DFT results

H substitutional at the S site of freestanding single-layer 1T-PtS2 | r2SCAN+rVV10+SOC (remark: such values missed their lab check) | transition level above valence band (+1/0): 0.57 eV | transition level below conduction band (+1/0): 1.44 eV | transition level relative to the vacuum level (+1/0): -6.03 eV
acetic acid adsorbed on hydroxylated bixbyite Y2O3(111), with 3.1 bridging OH per nm², coverage 0.52 per nm², reacted: split into C2H3O2 (on Y) and H (on O), 1 O-H bond opened | HSE06-D3//r2SCAN+rVV10 (remark: not checked against measurements; other products may be lower) | reactive adsorption energy from the gas (negative if exothermic): -2.77 eV
Cu (space group Fm-3m), free-standing 0.89 nm thick (100) film, 5 atomic layers, 300 K, current along [011] | r2SCAN meta-GGA (remark: not checked against measurements) | ballistic conductance per width: 13.2 G₀/nm | ballistic conductance per cross-sectional area: 1.14 ×10¹⁵ S/m² | ratio to the bulk's ballistic conductance per area: 0.973 | ratio to the bulk's conductivity (at the same constant relaxation time): 0.886
bare α-Al2O3(0001), surface O atom (bonded to Al, and to Si of the adsorbate; 1.0 Å above the adsorbate-free surface's top heavy atom) beside reacted SiHCl3 (split into Cl2HSi (on Al and O) and Cl (on Al)), coverage 0.73 per nm² | PBEsol ΔSCF on r2SCAN+rVV10 geometries (remark: its lab check passed, but had no case like this; other products may be lower) | core-level O 1s binding energy (from the vacuum level of the adsorbate-free surface, calibrated to one measured line): 536.85 eV | core-level O 1s binding-energy shift (relative to the substrate's own line): 1.38 eV